First-principles data

[rev-vdW-DF2] CHCHCHCC adsorbed on an aluminum-terminated RuAl(100) slab precovered with 5.6 chlorine atoms per nm², slab cell with a surface area of 1.07 nm² (remark: the surface itself rearranges; the search may have missed a lower arrangement of the layer): adsorbate net charge from Bader charge analysis = -2.99 e, ΔΦ (after minus before adsorption) = -0.31 eV, top harmonic vibrational frequency of the adsorbed species = 3031 cm⁻¹
[DFT (PBEsol)] rutile TiO2 with 1 Ge for Ti in 8 formula units, (101) film clamped to the lattice of MoO2, space group P1 (remark: not checked against measurements): lowest Γ-point optical phonon frequency (24-atom cell, no LO-TO splitting) = 60 cm⁻¹, highest Γ-point optical phonon frequency (24-atom cell, without LO-TO splitting) = 759 cm⁻¹
[LAK on r²SCAN geometries] In-Ga-O in the amorphous phase (In:Ga at. ratio 1:2), In atom (bonded to 5 O; 2.75 Å from the defect) at an O vacancy holding two H (charge 0; as two H on metals; the missing O was bonded to 1 In and 2 Ga; nearest metals Ga at 1.9 Å, In at 2.4 Å, In at 3.1 Å, Ga at 3.3 Å and Ga at 3.4 Å) (remark: such values missed their lab check, which had only other elements; a learned potential made the glass; includes a lasting rearrangement of the glass): nuclear quadrupole interaction constant C_Q(¹¹⁵In) = 101 MHz
[transition-state theory on optB88-vdW//r²SCAN+rVV10] (0001)-oriented β-Si3N4 surface exposing 6.0 Si-H sites/nm² and 6.0 NH sites/nm², reaction Si-H* + HfCl4 → Si-Cl* + HfHCl3, 1.50 nm² surface unit cell, gas-phase pressure of 10 Pa (remark: not checked against measurements): k_B T² d ln k_des/dT for the gaseous product at 250 °C = 0.62 eV, log10 of the desorption rate constant of the gaseous product in s⁻¹ at 250 °C = 11.5
[HISS] an O vacancy with added N near the interface of amorphous HfO2 on amorphous InGaZn4O7, 0.6 Å into the amorphous InGaZn4O7 from interface 1 (remark: one site in one model; its depth differs with its charge; the same calculation in HSE06 missed its lab check): E(+2/+1) − E_V, with E_V of amorphous InGaZn4O7 = 2.23 eV
[r2SCAN meta-GGA] amorphous In-Zn oxide (In:Zn = 2:1), O atom (bonded to 2 In and 1 Zn; 3.21 Å from the defect) at an O vacancy holding one H (charge +1; as H on metal; the missing O was bonded to 3 In and 1 Zn; nearest metals Zn at 1.8 Å, In at 2.1 Å, In at 2.3 Å, In at 2.6 Å and In at 3.4 Å) (remark: such values missed their lab check; a learned potential made the glass): ¹⁷O NMR quadrupolar coupling parameter C_Q = 2.81 MHz, quadrupolar asymmetry = 0.06
[r²SCAN+rVV10//rev-vdW-DF2] surface step CH3C(CH2)OH* + O* → CH3C(CH)OH* + OH* on the (0001) face of ruthenium (remark: the same calculation in rev-vdW-DF2 missed its lab check): E_act vs. separately adsorbed reactants = 1.45 eV
[r2SCAN meta-GGA] P21/c-phase ZrO2 with 6.25% of cation sites La, 3.12% of cation sites Ce and 1.56% of O sites vacant to compensate charge, σ = 0, single SQS configuration, Zr29La2CeO63: mean static relative permittivity at constant strain = 22.0, lowest principal static κ at fixed strain = 18.4, ε_2^S (static, ε_1^S ≤ ε_2^S ≤ ε_3^S, principal values) = 23.0, largest principal low-frequency dielectric constant, clamped (fixed strain) = 24.4